With BEEF-vdW on rev-vdW-DF2 geometries, we obtain for an ordered monolayer of the phosphonic acid C12H24F3O3P (R-PO(OH)2 → RPO3H* + ½ H2, R = 12,12,12-trifluorododecyl) on bare Cu(111) (4.55 molecules per nm², 1 per cell) (remark: not checked against measurements) a reaction energy per molecule relative to the uncoated surface and gas-phase molecules (negative = favorable) of -1.62 eV and a substrate workfunction (WF) before SAM deposition of 4.98 eV.